Relaxed structures from a DFT study of the reaction N-H* + B(OMe)3 → N-B(OMe)2* + MeOH (first ligand exchange) on β-Si3N4(0001) with 6.0 NH2 and 6.0 NH per nm²

They can include metastable forms, forms that only their symmetry keeps from distorting, and reference structures, such as a clean host or a free molecule. Many lattices were held, and may come from another functional. Learned potentials proposed many of the starting structures, and made any amorphous part.

A slab (1 B, 3 C, 54 H, 69 N, 3 O and 45 Si atoms), relaxed in r2SCAN+rVV10 with the first 60 atoms held:
175
Lattice="13.1581 0 0 -6.5791 11.3953 0 0 0 25" pbc="T T F"
H 10.907 0.976 6
H 6.859 1.361 6
H 1.971 1.461 6
H 4.328 4.775 6
H 0.28 5.159 6
H 8.55 5.26 6
H -2.251 8.573 6
H 6.859 8.958 6
H 1.971 9.058 6
H 4.546 1.866 6.36
H -0.657 2.727 6.36
H 9.269 3.005 6.359
H -2.033 5.664 6.36
H 5.922 6.525 6.36
H 2.689 6.803 6.359
H 4.546 9.463 6.36
H -0.657 10.323 6.36
H -3.89 10.602 6.359
N 8.772 0 7.197
Si 10.487 0.212 7.197
Si 7.731 1.379 7.197
Si 1.52 2.207 7.197
N -0.203 2.392 7.197
N 4.609 2.426 7.197
N 8.752 2.779 7.197
N 2.193 3.798 7.197
Si 3.908 4.011 7.197
Si 1.152 5.177 7.197
Si 8.099 6.006 7.197
N -1.97 6.225 7.197
N 6.376 6.191 7.197
N 2.173 6.577 7.197
N -4.386 7.597 7.197
Si -2.672 7.809 7.197
Si 7.731 8.975 7.197
Si 1.52 9.804 7.197
N -0.203 9.989 7.197
N 4.609 10.023 7.197
N -4.406 10.375 7.197
N 4.386 0 8.649
N 10.985 1.02 8.649
N 1.97 1.372 8.649
N 6.783 1.406 8.649
Si 5.059 1.591 8.649
Si -1.152 2.42 8.649
Si 9.251 3.586 8.649
N -2.193 3.799 8.649
N 4.406 4.818 8.649
N 0.203 5.205 8.649
N 8.549 5.171 8.649
Si -1.52 5.389 8.649
Si 5.427 6.218 8.649
Si 2.672 7.384 8.649
N 4.386 7.597 8.649
N -2.173 8.617 8.649
N 1.97 8.969 8.649
N 6.782 9.003 8.649
Si 5.059 9.188 8.649
Si -1.152 10.017 8.649
Si -3.908 11.183 8.649
Si 10.495 0.201 10.105
Si 7.74 1.391 10.103
Si 1.504 2.21 10.101
N -0.221 2.393 10.095
N 4.619 2.415 10.091
N 8.763 2.791 10.094
N 2.191 3.801 10.126
Si 3.913 4 10.105
Si 1.157 5.187 10.101
Si 8.087 6.006 10.102
N -1.959 6.213 10.095
N 6.362 6.186 10.092
N 2.18 6.59 10.091
N -4.384 7.598 10.13
Si -2.663 7.797 10.102
Si 7.739 8.988 10.102
Si 1.505 9.805 10.099
N -0.218 9.988 10.094
N 4.613 10.007 10.097
N -4.401 10.391 10.093
N 2.193 11.392 10.136
Si 2.685 7.394 11.537
Si -1.177 10.017 11.546
N 4.378 0.008 11.634
N 10.984 1.005 11.56
N 1.948 1.384 11.554
N 6.799 1.419 11.556
Si 5.077 1.592 11.551
Si -1.162 2.408 11.56
Si 9.253 3.602 11.556
N -2.187 3.803 11.647
N 4.408 4.796 11.559
N 0.221 5.235 11.561
N 8.534 5.173 11.554
Si -1.502 5.391 11.561
Si 5.42 6.193 11.554
N 4.394 7.59 11.636
N -2.163 8.602 11.556
N 1.943 8.963 11.567
N 6.796 9.014 11.553
Si 5.078 9.18 11.557
Si -3.921 11.207 11.554
N -0.153 2.427 12.939
N 4.577 2.451 12.932
N 8.766 2.723 12.936
N 6.427 6.223 12.932
N -2.014 6.259 12.942
N 2.21 6.516 12.934
N 4.54 10.041 12.923
N -0.177 10.065 12.934
N -4.415 10.329 12.93
Si 10.484 0.225 13.031
Si 7.723 1.377 13.025
Si 1.543 2.214 13.024
Si 3.91 4.015 13.044
Si 1.151 5.154 13.02
Si 8.119 6.007 13.017
Si -2.686 7.831 13.02
Si 7.726 8.962 13.016
Si 1.514 9.844 12.991
N 8.77 -0.001 13.194
N 2.2 3.805 13.168
N -4.386 7.596 13.173
H 4.187 1.822 13.634
H 9.517 2.675 13.628
H -0.497 3.093 13.631
H -2.437 5.626 13.624
H 2.982 6.46 13.598
H 6.084 6.896 13.618
H -3.672 10.3 13.628
H -0.486 10.807 13.569
H 4.37 9.488 13.763
H 1.774 7.823 14.024
N 10.915 1.118 14.439
N 6.724 1.309 14.428
N 2.112 1.391 14.425
N 0.163 5.12 14.429
N 8.681 5.179 14.423
N -2.275 8.753 14.419
N 1.697 8.778 14.447
N 6.734 8.885 14.422
N 4.419 4.748 14.504
H 5.375 5.08 14.524
H -0.525 5.852 14.542
H -1.335 9.102 14.525
H 1.782 0.455 14.61
H 11.895 1.345 14.551
H 6.067 2.064 14.58
H 8.372 4.226 14.561
H 6.096 9.64 14.626
H 0.749 8.766 14.826
H 3.829 5.384 15.024
H 10.55 0.669 15.272
H 7.227 1.082 15.277
H 2.172 1.95 15.265
H 0.667 4.949 15.29
H 8.612 5.712 15.281
H -2.671 8.441 15.295
H 7.204 8.575 15.262
O 3.694 9.637 15.653
B 2.596 8.703 15.832
O 3.027 7.319 15.935
H 0.429 10.515 16.254
H 5.321 10.456 16.59
C 4.578 9.666 16.755
H 2.005 11.088 16.849
H 5.103 8.709 16.871
O 1.721 9.026 16.93
C 1.22 10.333 17.004
H 3.264 5.635 17.065
C 2.813 6.629 17.152
H 1.745 6.518 17.377
H 4.046 9.882 17.691
H 3.276 7.143 18.003
H 0.776 10.485 17.992

A slab (1 B, 3 C, 54 H, 69 N, 3 O and 45 Si atoms), relaxed in r2SCAN+rVV10 with the first 60 atoms held:
175
Lattice="13.1581 0 0 -6.5791 11.3953 0 0 0 25" pbc="T T F"
H 10.907 0.976 6
H 6.859 1.361 6
H 1.971 1.461 6
H 4.328 4.775 6
H 0.28 5.159 6
H 8.55 5.26 6
H -2.251 8.573 6
H 6.859 8.958 6
H 1.971 9.058 6
H 4.546 1.866 6.36
H -0.657 2.727 6.36
H 9.269 3.005 6.359
H -2.033 5.664 6.36
H 5.922 6.525 6.36
H 2.689 6.803 6.359
H 4.546 9.463 6.36
H -0.657 10.323 6.36
H -3.89 10.602 6.359
N 8.772 0 7.197
Si 10.487 0.212 7.197
Si 7.731 1.379 7.197
Si 1.52 2.207 7.197
N -0.203 2.392 7.197
N 4.609 2.426 7.197
N 8.752 2.779 7.197
N 2.193 3.798 7.197
Si 3.908 4.011 7.197
Si 1.152 5.177 7.197
Si 8.099 6.006 7.197
N -1.97 6.225 7.197
N 6.376 6.191 7.197
N 2.173 6.577 7.197
N -4.386 7.597 7.197
Si -2.672 7.809 7.197
Si 7.731 8.975 7.197
Si 1.52 9.804 7.197
N -0.203 9.989 7.197
N 4.609 10.023 7.197
N -4.406 10.375 7.197
N 4.386 0 8.649
N 10.985 1.02 8.649
N 1.97 1.372 8.649
N 6.783 1.406 8.649
Si 5.059 1.591 8.649
Si -1.152 2.42 8.649
Si 9.251 3.586 8.649
N -2.193 3.799 8.649
N 4.406 4.818 8.649
N 0.203 5.205 8.649
N 8.549 5.171 8.649
Si -1.52 5.389 8.649
Si 5.427 6.218 8.649
Si 2.672 7.384 8.649
N 4.386 7.597 8.649
N -2.173 8.617 8.649
N 1.97 8.969 8.649
N 6.782 9.003 8.649
Si 5.059 9.188 8.649
Si -1.152 10.017 8.649
Si -3.908 11.183 8.649
N 8.772 0.002 10.127
Si 10.49 0.2 10.098
Si 7.738 1.39 10.101
Si 1.511 2.211 10.1
N -0.216 2.393 10.092
N 4.619 2.414 10.092
N 8.759 2.794 10.094
N 2.194 3.801 10.125
Si 3.916 4.001 10.107
Si 1.159 5.188 10.099
Si 8.082 6.007 10.101
N -1.96 6.21 10.096
N 6.357 6.189 10.097
N 2.175 6.596 10.1
N -4.385 7.596 10.133
Si -2.665 7.796 10.101
Si 7.739 8.987 10.101
Si 1.509 9.808 10.104
N -0.217 9.985 10.092
N 4.618 10.011 10.095
N -4.4 10.39 10.095
N 10.981 1.008 11.546
Si -1.166 2.406 11.543
Si -1.165 10.009 11.548
N 4.384 0 11.64
N 1.956 1.383 11.553
N 6.798 1.414 11.555
Si 5.078 1.587 11.551
Si 9.243 3.602 11.555
N 4.403 4.799 11.563
N 0.216 5.204 11.554
N 8.533 5.177 11.555
Si -1.502 5.382 11.556
Si 5.407 6.2 11.56
Si 2.664 7.412 11.557
N 4.384 7.598 11.649
N -2.164 8.597 11.555
N 1.964 8.993 11.566
N 6.797 9.013 11.555
Si 5.077 9.182 11.553
Si -3.914 11.204 11.555
N 10.964 3.797 11.652
N -0.147 2.401 12.915
N 4.578 2.454 12.925
N 8.75 2.727 12.938
N -2.019 6.243 12.947
N 6.422 6.225 12.935
N 2.134 6.546 12.926
N -0.16 10.029 12.925
N 4.574 10.062 12.927
N -4.411 10.33 12.939
Si 10.484 0.234 13.014
Si 7.721 1.365 13.022
Si 1.55 2.21 13.023
Si 1.162 5.156 13.009
Si 8.112 6.012 13.014
Si -2.681 7.825 13.017
Si 7.725 8.963 13.018
Si 1.533 9.826 13.03
Si 3.911 4.021 13.051
N 8.784 0.008 13.185
N 2.196 3.799 13.171
N -4.383 7.598 13.182
H 4.23 1.825 13.646
H 9.503 2.693 13.626
H -2.506 5.614 13.592
H 6.078 6.894 13.624
H -3.657 10.291 13.625
H -0.503 10.705 13.61
H -0.617 2.847 13.693
H 4.331 9.465 13.712
H 2.662 6.783 13.759
N 10.947 1.143 14.421
N 6.729 1.29 14.434
N 2.072 1.403 14.443
N 8.68 5.176 14.42
H -0.562 5.849 14.427
N -2.235 8.731 14.419
N 6.732 8.884 14.431
H 8.351 4.228 14.55
N 4.424 4.71 14.526
H 5.375 5.053 14.549
N 0.275 5.274 14.511
H -1.26 8.974 14.528
N 1.822 8.969 14.508
H 1.807 0.451 14.638
H 11.946 1.164 14.591
H 6.097 2.059 14.616
H 1.158 8.205 14.594
H 6.075 9.629 14.616
H 0.024 4.398 14.955
H 3.8 5.331 15.034
H 10.48 0.763 15.237
H 7.222 1.011 15.273
H 2.264 1.958 15.264
H 8.597 5.709 15.276
H -2.637 8.399 15.286
H 7.218 8.607 15.274
H 1.561 5.913 15.56
B 2.449 9.277 15.751
O 3.724 9.799 15.755
O 2.346 6.315 16.023
H -0.149 9.432 16.538
H 0.349 7.723 16.673
H 5.283 10.642 16.759
O 1.857 9.121 16.982
C 4.38 10.067 16.986
C 0.5 8.732 17.076
H 2.76 4.697 17.274
C 2.449 5.75 17.316
H 4.666 9.134 17.483
H 3.743 10.64 17.665
H 1.504 5.817 17.87
H 3.206 6.31 17.869
H 0.226 8.734 18.133

A slab (1 B, 3 C, 54 H, 69 N, 3 O and 45 Si atoms), relaxed in r2SCAN+rVV10 with the first 60 atoms held:
175
Lattice="13.1581 0 0 -6.5791 11.3953 0 0 0 25" pbc="T T F"
H 10.907 0.976 6
H 6.859 1.361 6
H 1.971 1.461 6
H 4.328 4.775 6
H 0.28 5.159 6
H 8.55 5.26 6
H -2.251 8.573 6
H 6.859 8.958 6
H 1.971 9.058 6
H 4.546 1.866 6.36
H -0.657 2.727 6.36
H 9.269 3.005 6.359
H -2.033 5.664 6.36
H 5.922 6.525 6.36
H 2.689 6.803 6.359
H 4.546 9.463 6.36
H -0.657 10.323 6.36
H -3.89 10.602 6.359
N 8.772 0 7.197
Si 10.487 0.212 7.197
Si 7.731 1.379 7.197
Si 1.52 2.207 7.197
N -0.203 2.392 7.197
N 4.609 2.426 7.197
N 8.752 2.779 7.197
N 2.193 3.798 7.197
Si 3.908 4.011 7.197
Si 1.152 5.177 7.197
Si 8.099 6.006 7.197
N -1.97 6.225 7.197
N 6.376 6.191 7.197
N 2.173 6.577 7.197
N -4.386 7.597 7.197
Si -2.672 7.809 7.197
Si 7.731 8.975 7.197
Si 1.52 9.804 7.197
N -0.203 9.989 7.197
N 4.609 10.023 7.197
N -4.406 10.375 7.197
N 4.386 0 8.649
N 10.985 1.02 8.649
N 1.97 1.372 8.649
N 6.783 1.406 8.649
Si 5.059 1.591 8.649
Si -1.152 2.42 8.649
Si 9.251 3.586 8.649
N -2.193 3.799 8.649
N 4.406 4.818 8.649
N 0.203 5.205 8.649
N 8.549 5.171 8.649
Si -1.52 5.389 8.649
Si 5.427 6.218 8.649
Si 2.672 7.384 8.649
N 4.386 7.597 8.649
N -2.173 8.617 8.649
N 1.97 8.969 8.649
N 6.782 9.003 8.649
Si 5.059 9.188 8.649
Si -1.152 10.017 8.649
Si -3.908 11.183 8.649
N 8.77 0 10.119
Si 10.489 0.206 10.102
Si 7.737 1.394 10.105
Si 1.504 2.207 10.102
N -0.22 2.392 10.096
N 4.618 2.41 10.096
N 8.759 2.795 10.093
N 2.193 3.797 10.13
Si 3.914 3.994 10.1
Si 1.158 5.186 10.101
Si 8.088 6.007 10.101
N -1.96 6.213 10.094
N 6.362 6.188 10.093
N 2.181 6.588 10.091
N -4.386 7.598 10.127
Si -2.666 7.797 10.102
Si 7.74 8.986 10.102
Si 1.507 9.809 10.091
N -0.219 9.984 10.096
N 4.614 10.011 10.1
N -4.4 10.391 10.096
Si 2.676 7.394 11.544
N 1.966 8.973 11.543
N 10.974 1.014 11.552
N 1.951 1.378 11.558
N 6.8 1.421 11.558
Si 5.085 1.586 11.56
Si -1.167 2.409 11.557
Si 9.247 3.603 11.556
N -2.192 3.803 11.646
N 4.409 4.8 11.554
N 0.216 5.223 11.556
N 8.535 5.18 11.554
Si -1.505 5.388 11.556
Si 5.421 6.2 11.551
N 4.392 7.591 11.646
N -2.177 8.601 11.557
N 6.799 9.005 11.56
Si 5.079 9.181 11.554
Si -1.168 10.002 11.554
Si -3.911 11.203 11.556
N 4.388 -0.001 11.651
N -0.162 2.415 12.941
N 4.564 2.452 12.938
N 8.744 2.738 12.933
N 6.426 6.213 12.934
N -2.01 6.256 12.939
N 2.188 6.521 12.936
N -0.155 9.98 12.932
N 4.57 10.062 12.926
N -4.408 10.33 12.941
Si 10.479 0.239 13.027
Si 7.718 1.379 13.045
Si 1.534 2.211 13.021
Si 3.898 4.019 13.014
Si 1.141 5.161 13.019
Si 8.123 6.002 13.023
Si -2.676 7.827 13.028
Si 7.736 8.961 13.017
Si 1.533 9.851 12.964
N 8.773 0.008 13.136
N 2.192 3.802 13.179
N -4.385 7.594 13.184
H 4.15 1.82 13.625
H 9.47 2.721 13.65
H -0.512 3.075 13.636
H -2.412 5.621 13.629
H 2.973 6.409 13.583
H 6.044 6.834 13.643
H -3.644 10.277 13.618
H -0.525 10.548 13.69
H 4.789 9.58 13.789
H 1.59 7.958 14.286
N 2.108 1.387 14.428
N 4.335 4.933 14.419
N 0.152 5.114 14.432
N 8.673 5.177 14.432
N -2.253 8.731 14.434
H 2.983 8.764 14.422
N 1.971 8.901 14.431
N 10.894 1.092 14.456
N 6.824 1.356 14.487
N 6.751 8.95 14.458
H 1.816 0.429 14.562
H 11.864 1.311 14.628
H 6.037 1.96 14.649
H 8.354 4.232 14.603
H 5.324 5.074 14.579
H -0.509 5.868 14.566
H -1.285 8.928 14.658
H 6.425 9.85 14.79
H 6.926 0.588 15.143
H 7.192 8.462 15.228
H 10.435 0.688 15.267
H 2.04 1.919 15.285
H 3.879 4.616 15.266
H 0.658 4.924 15.288
H 8.698 5.724 15.281
H -2.764 8.471 15.268
B 1.628 9.425 15.943
O 0.357 10.122 15.877
H 2.839 6.846 16.105
O 2.782 10.27 16.217
H -1.407 10.663 16.734
O 1.499 8.282 16.809
C 2.631 7.471 16.991
C -0.527 10.06 16.98
H 3.535 8.062 17.198
H -0.842 9.031 17.185
H 8.56 0.346 17.451
C 2.743 10.948 17.452
H 10.298 0.018 17.629
H 2.451 6.801 17.838
H -0.073 10.458 17.896
H 2.531 10.266 18.287

A slab (1 B, 3 C, 54 H, 69 N, 3 O and 45 Si atoms), relaxed in r2SCAN+rVV10 with the first 60 atoms held:
175
Lattice="13.1581 0 0 -6.5791 11.3953 0 0 0 25" pbc="T T F"
H 10.907 0.976 6
H 6.859 1.361 6
H 1.971 1.461 6
H 4.328 4.775 6
H 0.28 5.159 6
H 8.55 5.26 6
H -2.251 8.573 6
H 6.859 8.958 6
H 1.971 9.058 6
H 4.546 1.866 6.36
H -0.657 2.727 6.36
H 9.269 3.005 6.359
H -2.033 5.664 6.36
H 5.922 6.525 6.36
H 2.689 6.803 6.359
H 4.546 9.463 6.36
H -0.657 10.323 6.36
H -3.89 10.602 6.359
N 8.772 0 7.197
Si 10.487 0.212 7.197
Si 7.731 1.379 7.197
Si 1.52 2.207 7.197
N -0.203 2.392 7.197
N 4.609 2.426 7.197
N 8.752 2.779 7.197
N 2.193 3.798 7.197
Si 3.908 4.011 7.197
Si 1.152 5.177 7.197
Si 8.099 6.006 7.197
N -1.97 6.225 7.197
N 6.376 6.191 7.197
N 2.173 6.577 7.197
N -4.386 7.597 7.197
Si -2.672 7.809 7.197
Si 7.731 8.975 7.197
Si 1.52 9.804 7.197
N -0.203 9.989 7.197
N 4.609 10.023 7.197
N -4.406 10.375 7.197
N 4.386 0 8.649
N 10.985 1.02 8.649
N 1.97 1.372 8.649
N 6.783 1.406 8.649
Si 5.059 1.591 8.649
Si -1.152 2.42 8.649
Si 9.251 3.586 8.649
N -2.193 3.799 8.649
N 4.406 4.818 8.649
N 0.203 5.205 8.649
N 8.549 5.171 8.649
Si -1.52 5.389 8.649
Si 5.427 6.218 8.649
Si 2.672 7.384 8.649
N 4.386 7.597 8.649
N -2.173 8.617 8.649
N 1.97 8.969 8.649
N 6.782 9.003 8.649
Si 5.059 9.188 8.649
Si -1.152 10.017 8.649
Si -3.908 11.183 8.649
N 8.772 0 10.133
Si 10.494 0.2 10.102
Si 7.738 1.39 10.102
Si 1.506 2.207 10.102
N -0.219 2.391 10.094
N 4.618 2.413 10.094
N 8.76 2.792 10.094
N 2.193 3.798 10.133
Si 3.914 3.998 10.101
Si 1.159 5.189 10.101
Si 8.085 6.006 10.102
N -1.962 6.211 10.093
N 6.36 6.19 10.094
N 2.181 6.59 10.093
N -4.386 7.597 10.133
Si -2.664 7.797 10.101
Si 7.738 8.987 10.102
Si 1.506 9.804 10.101
N -0.219 9.989 10.093
N 4.618 10.01 10.094
N -4.398 10.389 10.094
N 4.386 0.001 11.646
N 10.993 1.001 11.556
N 1.951 1.375 11.556
N 6.795 1.422 11.557
Si 5.075 1.587 11.556
Si -1.162 2.408 11.556
Si 9.246 3.601 11.555
N -2.193 3.797 11.645
N 4.413 4.799 11.556
N 0.215 5.219 11.555
N 8.528 5.173 11.556
Si -1.505 5.384 11.554
Si 5.416 6.206 11.555
Si 2.668 7.399 11.554
N 4.387 7.597 11.645
N -2.166 8.599 11.555
N 1.951 8.972 11.554
N 6.794 9.018 11.556
Si 5.075 9.184 11.555
Si -1.163 10.006 11.554
Si -3.912 11.198 11.556
N -0.158 2.424 12.939
N 4.563 2.45 12.94
N 8.758 2.725 12.939
N -2.03 6.246 12.934
N 6.419 6.218 12.939
N 2.184 6.515 12.932
N -0.155 10.029 12.934
N 4.559 10.046 12.938
N -4.402 10.319 12.938
Si 10.479 0.226 13.019
Si 7.726 1.364 13.018
Si 1.537 2.208 13.019
Si 3.898 4.023 13.018
Si 1.147 5.158 13.016
Si 8.113 6.007 13.017
Si -2.688 7.823 13.015
Si 7.722 8.96 13.018
Si 1.539 9.809 13.015
N 8.774 0.002 13.183
N 2.195 3.796 13.182
N 8.767 7.596 13.181
H 4.132 1.816 13.616
H 9.521 2.67 13.615
H -0.49 3.113 13.617
H -2.462 5.612 13.608
H 2.945 6.462 13.611
H 6.084 6.905 13.617
H 4.132 9.412 13.615
H -3.639 10.262 13.615
H -0.489 10.719 13.609
N 10.92 1.13 14.425
N 6.726 1.295 14.428
N 2.1 1.371 14.422
N 4.336 4.927 14.427
N 0.134 5.103 14.41
N 8.675 5.176 14.428
N -2.232 8.734 14.406
N 6.718 8.889 14.425
N 2.093 8.955 14.408
H 1.794 0.414 14.539
H 11.901 1.345 14.546
H 6.049 2.039 14.545
H 8.37 4.218 14.547
H -0.553 5.845 14.477
H 1.777 7.997 14.489
H -1.247 8.954 14.483
H 6.046 9.635 14.548
H 5.318 5.133 14.554
H 10.506 0.789 15.283
H 7.238 1.125 15.284
H 2.01 1.897 15.282
H 3.916 4.583 15.282
H 0.614 4.99 15.294
H 8.571 5.706 15.284
H -2.585 8.394 15.292
H 7.223 8.701 15.282
H 1.99 9.436 15.293
H -2.067 6.213 16.224
H -0.064 10.099 16.214
H 3.051 7.316 16.411
H -1.613 10.439 17.009
H -1.63 4.753 17.133
C -0.669 9.902 17.105
C -1.627 5.843 17.156
H 2.059 6.062 17.207
O -0.978 8.514 17.218
O -0.271 6.263 17.284
C 2.414 7.093 17.271
B 0.03 7.595 17.259
O 1.327 8.016 17.287
H -2.225 6.199 18
H -0.129 10.254 17.988
H 2.995 7.219 18.188

A slab (1 B, 3 C, 54 H, 69 N, 3 O and 45 Si atoms), relaxed in r2SCAN+rVV10 with the first 60 atoms held:
175
Lattice="13.1581 0 0 -6.5791 11.3953 0 0 0 25" pbc="T T F"
H 10.907 0.976 6
H 6.859 1.361 6
H 1.971 1.461 6
H 4.328 4.775 6
H 0.28 5.159 6
H 8.55 5.26 6
H -2.251 8.573 6
H 6.859 8.958 6
H 1.971 9.058 6
H 4.546 1.866 6.36
H -0.657 2.727 6.36
H 9.269 3.005 6.359
H -2.033 5.664 6.36
H 5.922 6.525 6.36
H 2.689 6.803 6.359
H 4.546 9.463 6.36
H -0.657 10.323 6.36
H -3.89 10.602 6.359
N 8.772 0 7.197
Si 10.487 0.212 7.197
Si 7.731 1.379 7.197
Si 1.52 2.207 7.197
N -0.203 2.392 7.197
N 4.609 2.426 7.197
N 8.752 2.779 7.197
N 2.193 3.798 7.197
Si 3.908 4.011 7.197
Si 1.152 5.177 7.197
Si 8.099 6.006 7.197
N -1.97 6.225 7.197
N 6.376 6.191 7.197
N 2.173 6.577 7.197
N -4.386 7.597 7.197
Si -2.672 7.809 7.197
Si 7.731 8.975 7.197
Si 1.52 9.804 7.197
N -0.203 9.989 7.197
N 4.609 10.023 7.197
N -4.406 10.375 7.197
N 4.386 0 8.649
N 10.985 1.02 8.649
N 1.97 1.372 8.649
N 6.783 1.406 8.649
Si 5.059 1.591 8.649
Si -1.152 2.42 8.649
Si 9.251 3.586 8.649
N -2.193 3.799 8.649
N 4.406 4.818 8.649
N 0.203 5.205 8.649
N 8.549 5.171 8.649
Si -1.52 5.389 8.649
Si 5.427 6.218 8.649
Si 2.672 7.384 8.649
N 4.386 7.597 8.649
N -2.173 8.617 8.649
N 1.97 8.969 8.649
N 6.782 9.003 8.649
Si 5.059 9.188 8.649
Si -1.152 10.017 8.649
Si -3.908 11.183 8.649
N 8.771 0 10.12
Si 10.49 0.206 10.102
Si 7.738 1.392 10.101
Si 1.505 2.207 10.103
N -0.221 2.39 10.097
N 4.618 2.411 10.096
N 8.759 2.794 10.094
N 2.193 3.797 10.129
Si 3.914 3.995 10.1
Si 1.158 5.185 10.101
Si 8.088 6.007 10.101
N -1.961 6.213 10.094
N 6.363 6.188 10.093
N 2.181 6.588 10.09
N -4.385 7.597 10.127
Si -2.665 7.798 10.104
Si 7.741 8.986 10.101
Si 1.507 9.807 10.093
N -0.218 9.983 10.096
N 4.615 10.012 10.1
N -4.4 10.391 10.096
Si 2.678 7.393 11.543
N 1.972 8.974 11.545
N 4.39 -0.001 11.65
N 10.971 1.016 11.553
N 1.953 1.379 11.558
N 6.799 1.416 11.552
Si 5.083 1.587 11.56
Si -1.166 2.409 11.56
Si 9.246 3.602 11.557
N -2.193 3.802 11.65
N 4.408 4.8 11.553
N 0.215 5.22 11.555
N 8.534 5.178 11.554
Si -1.505 5.389 11.557
Si 5.42 6.198 11.551
N 4.394 7.591 11.644
N -2.177 8.602 11.558
N 6.801 9.005 11.56
Si 5.081 9.181 11.552
Si -1.165 10.001 11.557
Si -3.908 11.204 11.556
N -0.161 2.411 12.944
N 4.58 2.46 12.939
N 8.74 2.734 12.936
N 6.429 6.213 12.933
N -2.008 6.259 12.938
N 2.191 6.516 12.932
N -0.153 9.975 12.932
N 4.581 10.065 12.928
N -4.406 10.333 12.941
Si 10.48 0.236 13.025
Si 7.716 1.369 13.027
Si 1.537 2.209 13.023
Si 3.899 4.019 13.017
Si 1.141 5.159 13.018
Si 8.125 6.005 13.021
Si -2.67 7.832 13.035
Si 7.742 8.962 13.014
Si 1.531 9.842 12.971
N 8.775 0.004 13.142
N 2.193 3.8 13.176
N -4.384 7.595 13.18
H 4.204 1.828 13.645
H 9.481 2.704 13.637
H -0.505 3.075 13.638
H -2.401 5.625 13.634
H 2.974 6.406 13.582
H 6.035 6.818 13.649
H -3.639 10.276 13.615
H -0.517 10.541 13.698
H 4.868 9.6 13.781
H 1.679 7.927 14.253
N 6.759 1.279 14.439
N 2.111 1.389 14.43
N 4.33 4.939 14.418
N 0.151 5.116 14.431
N 8.677 5.18 14.43
N -2.269 8.73 14.446
H 3.017 8.797 14.422
N 2 8.89 14.422
N 10.881 1.09 14.458
H -0.498 5.886 14.543
N 6.759 8.968 14.46
H 1.832 0.429 14.569
H 8.368 4.233 14.596
H 5.315 5.078 14.601
H 11.84 1.329 14.662
H 6.133 2.024 14.701
H -1.313 8.927 14.732
H 6.504 9.886 14.808
H 7.166 0.792 15.227
H 7.18 8.446 15.219
H 10.357 0.795 15.273
H 2.056 1.925 15.287
H 3.833 4.687 15.262
H 0.685 4.993 15.283
H 8.711 5.724 15.281
H -2.832 8.492 15.253
O 0.222 9.787 15.838
B 1.577 9.293 15.948
H 4.313 9.464 16.06
O 2.449 10.342 16.443
H -1.177 11.109 16.514
O 1.754 8.012 16.611
C 3.736 9.96 16.861
C -0.379 10.473 16.915
H 4.287 10.857 17.161
H 0.345 11.105 17.445
H -0.827 9.78 17.64
H 3.712 9.266 17.71
H 0.282 7.687 18.041
C 1.352 7.925 17.955
H 1.917 7.125 18.445
H 1.533 8.859 18.508
